formula; space group; theory; remark; E_mix (ref. AgBiO3 and NaBiO3, both R-3) [meV/atom]
NaAgBi2O6; R3; WC; doubtful: it includes the strain energy of another functional's geometry; -0.484